Calculated properties

Task: estimate the PBE0-D3(BJ)/SMD//B3LYP-D4 with no outer waters result for the aqueous conversion of [Ce(O2)(H2O)7]²⁺ (distorted tricapped trigonal prismatic, singlet, ligand bound by 2 O) to [Ce(O2)(H2O)5]²⁺ (pentagonal bipyramidal, singlet, ligand bound by 2 O) (balanced by liquid water; ligand, in any protonation state: peroxide) (remark: not checked against measurements).
Answer: standard Gibbs energy change at 25 °C -1.2 kJ/mol

Task: estimate the ωB97M-V/SMD//B3LYP-D4 with 12 explicit outer waters and a learned potential's vibrations result for the aqueous conversion of [Ce(H2PO4)2(H2O)7]²⁺ (tricapped trigonal prismatic, singlet, ligand bound by 2 phosphoryl O, protonated at phosphoryl O ×4) to [Ce(H2PO4)2(H2O)6]²⁺ (square antiprismatic, singlet, ligand bound by 2 phosphoryl O, protonated at phosphoryl O ×4) (balanced by liquid water; ligand, in any protonation state: phosphate) (remark: not checked against measurements; unsure by about 10 kJ/mol).
Answer: standard Gibbs energy change at 25 °C 39.0 kJ/mol

Task: estimate the ωB97M-V/SMD//B3LYP-D4 with no outer waters result for the aqueous conversion of [VCl2(OH)2(H2O)2]⁻ (octahedral, triplet) to [VCl2(OH)2]⁻ (tetrahedral, triplet) (balanced by liquid water) (remark: not checked against measurements).
Answer: standard Gibbs energy change at 25 °C 13.3 kJ/mol

Q: What does r²SCAN-D4/SMD//B3LYP-D4 with no outer waters give for the aqueous conversion of [Zr(C4H5NO4)(OH)2(H2O)2] (distorted pentagonal bipyramidal, singlet, ligand bound by 1 amine N and 2 carboxyl O) to [Zr(C4H6NO4)(OH)3(H2O)2] (octahedral, singlet, ligand bound by 1 carboxyl O, protonated at amine N) (balanced by liquid water; ligand, in any protonation state: L-aspartate) (remark: not checked against measurements)?
A: The standard Gibbs energy change at 25 °C is 5.8 kJ/mol.